Within RPBE, C at the Ru(0001)/TiN(001) coincidence interface (areal solute density 1/1.01 nm⁻², commensurate 16:11 surface cells, θ = 4.3°, ε(TiN) = 3.1%, -0.2%) (remark: the same calculation in r2SCAN missed its lab check; an idealized interface, with no sites tried inside the TiN) is found to have a free-surface minus interface segregation energy per solute atom (Rice-Wang, negative = embrittling), with the solute on the TiN fracture surface of 1.61 eV. Within RPBE, the V impurity at the Mo(110)/bcc-Ta(110) coincidence-site-lattice interface (1 solute per 0.63 nm², 9:8 surface unit cell match, twist angle 19.5°, Ta strain 1.1% and 1.1%) (remark: the same calculation in r2SCAN missed its lab check; an idealized interface, with no sites tried inside the Ta; an atom of the conductor has entered the other material) is found to have a Rice-Wang change in work of separation per solute atom, solute on the Mo fracture surface (negative if embrittling) of -0.04 eV. Within RPBE, substitutional Ta on the Co site at the coincidence-site interface of Si-terminated CoSi2(111) and β-Si3N4(0001) (areal solute density 1/0.49 nm⁻², commensurate 4:1 surface cells, θ = 0°, ε(Si3N4) = -1.2%, -1.2%) (remark: the same calculation in r2SCAN missed its lab check; an idealized interface, with no sites tried inside the Si3N4; depends on the coverage, as the cell is narrow; the fracture surfaces are metastable) is found to have a free-surface minus interface segregation energy per solute atom (Rice-Wang, negative = embrittling), with the solute on the CoSi2 fracture surface of -0.12 eV. Within RPBE, Ru on a Co site at the Σ5 (310)[001] symmetric tilt grain boundary of CaF2-type CoSi2 (one solute per 0.89 nm² of boundary area) (remark: not checked against measurements; the host has moments that may be an artifact; the fracture surfaces are metastable) is found to have a Rice-Wang change in work of separation per solute atom, solute at its most stable site on either fracture surface (negative if embrittling) of -0.50 eV.